DFT results

[kinetic Monte Carlo on the mean of r2SCAN and BEEF-vdW] O* on Pt_ML/Ru(0001) after O2 exposure (30 L, T = 200 K): O coverage = 0.00 ML
[r2SCAN (VASP, relaxed, arrangements: 3, force limit: 0.02)] Si²⁺–O–Si⁴⁺ diffusion path of P across bridge #29 (160° angle at O) at the model B Si(001)–SiO2 interface for the q = +1 charge state: final-state energy relative to the initial state of the hop = 0.190 eV
[r2SCAN (VASP, relaxed, force limit: 0.015, mesh: 3)] F hopping along Si³⁺-O-Si³⁺ at a Si(110)/SiO2 interface, model D (across 13: Si-O-Si 137°) with charge +1: final-state energy relative to the initial state of the hop = 0.210 eV
[CCSD(T) at the basis limit] H3C–SiH3 bond insertion by BF: ΔE‡ for insertion = 140.34 kJ mol⁻¹, ΔE_rxn = -177.43 kJ mol⁻¹, triplet energy of the inserting species relative to its singlet = 352.78 kJ mol⁻¹
[the mean of r2SCAN and BEEF-vdW] oxygen on a monolayer of Rh on Ir(111) at +2% strain: adsorption energy E_ads of O at 1/4 monolayer = -2.05 eV, ΔΦ at 1/4 ML = 0.41 eV, energy change on swapping the surface and subsurface layers under oxygen = 0.18 eV atom⁻¹
[r2SCAN (our DFT code, on VASP's structure)] P for Si in plane 5 (site 1, with 4 Si as neighbours) at a contact of amorphous Ti0.50Si0.50 on Si, sample 17: E_seg relative to the bulk = -0.33 eV, electron barrier height shift = -0.926 eV
[r2SCAN (VASP, unrelaxed)] P for Si in plane 1 (site 1, with 2 Ge and 2 Si as neighbours) at a contact of amorphous Ti0.33(Si,Ge)0.67 on Si0.5Ge0.5, sample 2: E_seg relative to the bulk = -0.89 eV, electron barrier height shift = -0.300 eV
[r2SCAN (our DFT code, unrelaxed)] Al substituting for Si in plane 4 (site 4, 4 Si neighbors) at the a-Ti0.50Si0.50/Si interface, sample 9: E_seg relative to the bulk = -0.97 eV, electron barrier height shift = 0.602 eV
[HSE06 with spin–orbit coupling] substitutional aluminum impurity at the Si0.5Ge0.5/amorphous Ti0.50(Si,Ge)0.50 junction (sample 9, atomic plane 1, germanium site 4, adjacent to 3 titanium, 2 germanium and 1 silicon atoms): E_seg relative to the bulk = -0.71 eV, electron barrier height shift = 0.185 eV
[r2SCAN (VASP, free layers: 2, k points: 12, layers: 7)] oxygen on Tc_ML/Ru/Ir(111): adsorption energy E_ads of O at 1/4 monolayer = -3.86 eV, E_ads(O) from 1/4 to 1/2 ML = -3.63 eV
[PET-MAD (a learned potential)] Ge hopping along Si¹⁺-Si²⁺-O at a Si(110)/SiO2 interface, model C (entry 38: Si-Si 2.36 Å, Si-O-Si 139°): diffusion barrier = 0.45 eV
[r2SCAN (our DFT code, on a learned potential's structure, mesh ang: 28, transmission mesh ang: 180)] a (20-21) grain boundary in Ru with C in hole 1: area-specific resistance = 0.542 fΩ m²
[HSE06 (our DFT code, free layers: 2, k points: 12, layers: 4)] oxygen on Pd_ML/Rh/Ir(111): adsorption energy E_ads of O at 1/4 monolayer = -0.77 eV, ΔΦ at 1/4 ML = 0.94 eV
[ωB97M-V (PySCF)] departure of COF2 from F2(H3SiO)Si-OCF3: barrier height = 1.349 eV
[HSE06 with spin–orbit coupling] boron replacing silicon at site 2 (surrounded by 1 Ti and 4 Si) in atomic plane 1 of sample 3 of an amorphous Ti0.33Si0.67 contact on silicon: E_seg relative to the bulk = -0.84 eV, electron barrier height shift = -0.02 eV
[DFT-HSE06] Sb hop at the -1.2%-strained Si(110)-SiO2 interface (model A, entry 29, path Si1+ → Si1+ → O, Si-Si = 2.38 Å, Si-O-Si = 143 deg): final-state energy relative to the initial state of the hop = -0.160 eV